Computed values

[r2SCAN] thulium platinum silicide TmPt2Si2 [I4/mmm] (remark: elastically unstable): D_calc = 12.2 g/cm3
[r2SCAN] Sr6La2Al5Ta3O24 [R-3m]: D_calc = 6.69 g/cm3
[r2SCAN] Hf-Ti-Ir-Pd compound HfTiIrPd [F-43m] (remark: elastically unstable): D_calc = 13.2 g/cm3
[r2SCAN] gallium chromium sulfide GaCr4S8 [F-43m]: D_calc = 3.68 g/cm3
[r2SCAN] barium strontium uranium oxide Ba2SrUO6 [Fm-3m]: D_calc = 6.53 g/cm3
[r2SCAN] AgHgPO4 [Fdd2]: D_calc = 6.99 g/cm3
[r²SCAN+rVV10] Sn3O2F2 [Pnma]: D_calc = 5.07 g/cm3
[r2SCAN] La2Pd4AuGa3 [P-4m2]: D_calc = 9.26 g/cm3
[r2SCAN] Mg-Zn-Ga compound MgZn6Ga [Pmm2] (remark: elastically unstable): D_calc = 6.30 g/cm3
[r2SCAN] calcium tantalum vanadium nitride Ca3Ta3VN8 [R-3m]: D_calc = 7.39 g/cm3
[r2SCAN] Sr5Ga2F16 [Ccce]: D_calc = 4.33 g/cm3
[r2SCAN] Ba2ScF8 [C2/m]: D_calc = 4.72 g/cm3
[r2SCAN] barite-type PbCrO4: D_calc = 6.09 g/cm3 [measured: density 6.21 g/cm³ (orthorhombic)]
[r2SCAN] Al3TiN4 [Pm-3m]: D_calc = 4.42 g/cm3
[r2SCAN] Ba-Cu-Ga compound Ba2CuGa2 [C2/m]: D_calc = 5.64 g/cm3
[r2SCAN] barium silver tungsten oxide Ba2AgWO6 [C2/m]: D_calc = 7.52 g/cm3
[r²SCAN+rVV10] Ti3TeSe6 [P-3m1] (remark: elastically unstable): D_calc = 5.24 g/cm3
[r²SCAN+U] lithium nickel manganese oxide Li2NiMn2O6 [Cmce]: D_calc = 4.27 g/cm3
[r²SCAN+rVV10] aluminum tin selenide AlSnSe [R-3m]: D_calc = 4.43 g/cm3
[r2SCAN] Ca4GaAl [F-43m]: D_calc = 2.31 g/cm3
[r²SCAN+rVV10] C14H18Cl2N2 [C2]: D_calc = 1.40 g/cm3
[r2SCAN] In-Ga-Bi compound In6Ga2Bi [C2/m]: D_calc = 7.39 g/cm3
[r2SCAN] Mg-In compound MgIn5 [Cmmm] (remark: elastically unstable): D_calc = 6.63 g/cm3
[r2SCAN] Sr2Pd4GeSb3 [P-4m2]: D_calc = 7.66 g/cm3